Computed values

Within r2SCAN, for the best-conducting or the mean polarisation, Ca3Ni7B2 in R-3m (remark: above a zero of ε1 at 0.64 eV that is too damped to count) is found to have an energy ħω_pl of the lowest plasma resonance (highest-conductivity or mean polarisation) of 9.55 eV.

MgZn2-type ZrTc2 was studied in r2SCAN, for the best-conducting or the mean polarisation, where its energy ħω_pl of the lowest plasma resonance (highest-conductivity or mean polarisation) equals 10.49 eV.

Within PBEsol, for the best-conducting or the mean polarisation, Li9Cu5Si5 in I-4 (wavelength: 532, thickness: 10) is found to have an energy ħω_pl of the lowest plasma resonance (highest-conductivity or mean polarisation) of 2.50 eV.

Within r2SCAN, for the best-conducting or the mean polarisation, Ba4Sb5Br2 in I4/mmm is found to have an energy ħω_pl of the lowest plasma resonance (highest-conductivity or mean polarisation) of 2.64 eV.

YAlC in Cmcm was studied in r2SCAN, for the best-conducting or the mean polarisation (remark: above a zero of ε1 at 1.61 eV that is too damped to count), where its energy ħω_pl of the lowest plasma resonance (highest-conductivity or mean polarisation) equals 15.53 eV.

Within r2SCAN, for the best-conducting or the mean polarisation, MgHgPb in P4mm is found to have an energy ħω_pl of the lowest plasma resonance (highest-conductivity or mean polarisation) of 10.72 eV.

PtAuAl4 in R-3m was studied in r2SCAN, for the best-conducting or the mean polarisation, where its energy ħω_pl of the lowest plasma resonance (highest-conductivity or mean polarisation) equals 2.71 eV.

Within PBEsol, for the best-conducting or the mean polarisation, CaMgCd in P4/nmm (wavelength: 800, thickness: 10) is found to have an energy ħω_pl of the lowest plasma resonance (highest-conductivity or mean polarisation) of 8.47 eV.

CaLuPd2 in Fm-3m was studied in r2SCAN, for the best-conducting or the mean polarisation, where its energy ħω_pl of the lowest plasma resonance (highest-conductivity or mean polarisation) equals 10.60 eV.

Y3Cu4Ge4 in Immm (wavelength: 300, thickness: 10) was studied in PBEsol, for the best-conducting or the mean polarisation, where its energy ħω_pl of the lowest plasma resonance (highest-conductivity or mean polarisation) equals 15.23 eV.

Cu3S2 in P6_3/mmc was studied in r2SCAN, for the best-conducting or the mean polarisation, where its energy ħω_pl of the lowest plasma resonance (highest-conductivity or mean polarisation) equals 1.72 eV.

LiMg4Sn2 in P4/mmm (wavelength: 250, thickness: 10) was studied in PBEsol, for the best-conducting or the mean polarisation (remark: above a zero of ε1 at 1.02 eV that is too damped to count), where its energy ħω_pl of the lowest plasma resonance (highest-conductivity or mean polarisation) equals 11.59 eV.

Within r2SCAN+rVV10, for the best-conducting or the mean polarisation, LiBa2Bi3 in I4mm is found to have an energy ħω_pl of the lowest plasma resonance (highest-conductivity or mean polarisation) of 10.97 eV.

Within r2SCAN, for the best-conducting or the mean polarisation, SrPdGe3 in I4mm is found to have an energy ħω_pl of the lowest plasma resonance (highest-conductivity or mean polarisation) of 14.10 eV.

Within r2SCAN, for the best-conducting or the mean polarisation, KNiSe2 in R-3m is found to have an energy ħω_pl of the lowest plasma resonance (highest-conductivity or mean polarisation) of 3.10 eV.

Within r2SCAN+rVV10, for the best-conducting or the mean polarisation, Na2AgBi in P4/mmm is found to have an energy ħω_pl of the lowest plasma resonance (highest-conductivity or mean polarisation) of 4.28 eV.

Within r2SCAN, for the best-conducting or the mean polarisation, SrPd2Cd2 in I4/mmm is found to have an energy ħω_pl of the lowest plasma resonance (highest-conductivity or mean polarisation) of 6.33 eV.

SrHg6Te in Cmcm (wavelength: 633, thickness: 10) was studied in r2SCAN+rVV10, for the best-conducting or the mean polarisation, where its energy ħω_pl of the lowest plasma resonance (highest-conductivity or mean polarisation) equals 10.18 eV.

Within r2SCAN+rVV10, for the best-conducting or the mean polarisation, ScTi2B2O2 in R-3m is found to have an energy ħω_pl of the lowest plasma resonance (highest-conductivity or mean polarisation) of 16.66 eV.

Within r2SCAN+rVV10, for the best-conducting or the mean polarisation, monoclinic NbTe2 is found to have an energy ħω_pl of the lowest plasma resonance (highest-conductivity or mean polarisation) of 19.30 eV.

BaPtP in P2_13 was studied in r2SCAN+rVV10, for the best-conducting or the mean polarisation (remark: above a zero of ε1 at 0.25 eV that is too damped to count), where its energy ħω_pl of the lowest plasma resonance (highest-conductivity or mean polarisation) equals 12.47 eV.

Within r2SCAN, for the best-conducting or the mean polarisation, Lu3CSb in Pm-3m (remark: above a zero of ε1 at 2.16 eV that is too damped to count) is found to have an energy ħω_pl of the lowest plasma resonance (highest-conductivity or mean polarisation) of 16.32 eV.

ordered Mg2.5Hg0.5Ga1.5Al0.5 in P4mm was studied in r2SCAN, for the best-conducting or the mean polarisation, where its energy ħω_pl of the lowest plasma resonance (highest-conductivity or mean polarisation) equals 12.94 eV.

Within r2SCAN, for the best-conducting or the mean polarisation, LiCu3S8 in C2/m is found to have an energy ħω_pl of the lowest plasma resonance (highest-conductivity or mean polarisation) of 2.17 eV.

Ba2NbO2F4 in I4/mmm was studied in r2SCAN+rVV10, for the best-conducting or the mean polarisation, where its energy ħω_pl of the lowest plasma resonance (highest-conductivity or mean polarisation) equals 1.70 eV.

CaAgAl2 in R-3m (wavelength: 350, thickness: 10) was studied in PBEsol, for the best-conducting or the mean polarisation, where its energy ħω_pl of the lowest plasma resonance (highest-conductivity or mean polarisation) equals 12.35 eV.

Within r2SCAN, for the best-conducting or the mean polarisation, CaZnGe in P-6m2 (remark: above a zero of ε1 at 0.56 eV that is too damped to count) is found to have an energy ħω_pl of the lowest plasma resonance (highest-conductivity or mean polarisation) of 13.36 eV.

Within r2SCAN+rVV10, for the best-conducting or the mean polarisation, YC in C2/m is found to have an energy ħω_pl of the lowest plasma resonance (highest-conductivity or mean polarisation) of 13.83 eV.

Within r2SCAN+rVV10, for the best-conducting or the mean polarisation, Zr3Te2 in I4/mmm (remark: above a zero of ε1 at 0.73 eV that is too damped to count) is found to have an energy ħω_pl of the lowest plasma resonance (highest-conductivity or mean polarisation) of 17.49 eV.

Within r2SCAN, for the best-conducting or the mean polarisation, BaPtIn2 in Cmcm is found to have an energy ħω_pl of the lowest plasma resonance (highest-conductivity or mean polarisation) of 10.32 eV.

Within r2SCAN, for the best-conducting or the mean polarisation, ordered Mg0.75Zn0.25 in Cmcm is found to have an energy ħω_pl of the lowest plasma resonance (highest-conductivity or mean polarisation) of 11.54 eV.

NaTe3 in Cmcm was studied in r2SCAN+rVV10, for the best-conducting or the mean polarisation, where its energy ħω_pl of the lowest plasma resonance (highest-conductivity or mean polarisation) equals 4.63 eV.